1. SnSiGe₂ (112̄0) (P3m1), H-terminated 4.2 Å slab: rev-vdW-DF2 ionization potential 5.54 eV